First-principles data

Compound, Case, Functional, Remark, Result
o-phase HfO2(100) on an amorphous SiO2 layer, O atom (bonded to 1 Si at 1.60 Å and 1 Hf at 2.06 Å with an angle of 103°; 2.6 Å from the defect's centre; 0.9 Å into the amorphous SiO2 from the interface) at interstitial H (charge -1; 1.1 Å into the orthorhombic HfO2 from the interface) in a stack, HSE06 ΔSCF, atoms' shifts narrowly missed their lab check; one small model of the interface, O 1s BE shift vs. the same atom without the defect -0.27 eV
Si dangling bond with three Si back-bonds in the near-interface region of Si(001) covered by Al2O3, "0.5 Å into the Si from interface 2, the lower (001) face of Si against Al2O3, total charge 0, reaction: Si-H + H2O → Si-OH + H2", HISS, one path at one site in one model; not checked against measurements, transition-state energy ETS referenced to the isolated neutral passivated dangling bond and H2O(g) 1.83 eV; final-state energy relative to the isolated neutral passivated site and gas-phase H2O -0.51 eV
amorphous InGaZnO_x (In/Ga/Zn molar ratio 1/4/1), "O atom (bonded to 1 In and 2 Ga; 3.73 Å from the defect) at interstitial H (charge +1; as a hydroxyl; nearest metals Ga at 2.4 Å, Ga at 2.6 Å, In at 2.6 Å, Zn at 2.8 Å and In at 3.3 Å)", r²SCAN, "not checked against measurements; a learned potential made the glass; includes a lasting rearrangement of the glass; without the cell's charged background, about 0.2 eV higher per unit of positive charge; with the core hole its sign may differ", initial-state ΔBE(O 1s) vs. the O mean in the defect-free film 0.63 eV; initial-state O 1s core-level binding energy shift relative to the same atom in the defect-free structure 0.47 eV
amorphous In-Ga-Zn oxide (In:Ga:Zn = 1:3:6), "Ga atom (with a share of the trapped electrons; neighbours O at 1.89, 1.92 and 1.96 Å; nearest metal Zn at 2.56 Å; 1.62 Å from the defect) at an O vacancy (charge 0; the missing O was bonded to 1 Ga and 2 Zn; nearest metals Zn at 1.3 Å, Ga at 1.6 Å, Ga at 2.8 Å, Zn at 2.9 Å and Zn at 3.4 Å)", r2SCAN ΔSCF, not checked against measurements; a learned potential made the glass, Ga 2p binding energy relative to the average for gallium in the defect-free film -0.52 eV
bare (100)-oriented MgO substrate, "etch step COF2(g) → COF (on 1 Mg and 1 O) + F (on 2 Mg), with the surface's Mg-O parted (COF2 breaking its C-F bond), 1.41 nm² supercell", r2SCAN+rVV10, the path starts from an adduct; the saddle covers only a later part of the step; the saddle may be that of another motion, zero-point correction to the activation barrier (from the start of the path) 0.00 eV
"transfer of one hydrogen atom from SiH3Cl* to the surface, leaving SiH2Cl*, on Ni/Si-terminated NiSi(111) at an initial coverage of 7.8 Ni* per nm²", 1.16 nm² surface supercell, harmonic transition-state theory on RPBE//rev-vdW-DF2, an adsorbed state may be short-lived; the saddle is mainly another motion than the bond's breaking, log10 of the backward rate constant in site⁻¹ s⁻¹ at 300 °C and unit coverages 4.7
bare monoclinic HfO2(001), "ordered monolayer of the carboxylic acid C12H22O2 (R-COOH → RCOO* + H*, R = undec-10-enyl, H* on a surface anion), 3.79 molecules per nm², 1 per cell", r2SCAN+rVV10 on rev-vdW-DF2 geometries, not checked against measurements; the surface may rebuild to a lower form; includes a rearrangement of the surface, SAM formation energy per molecule vs the unfunctionalized surface and gas-phase precursor (negative if exothermic) -3.49 eV
clean (110) surface of rutile-phase GeO2 following HBr adsorption to a coverage of 3.7 molecules/nm², surface unit cell of 1.07 nm², RPBE//r2SCAN+rVV10, sensitive to the slab's thickness, "shift of the vacuum level from the unmodified surface, relative to the potential deep in the slab -0.20 eV"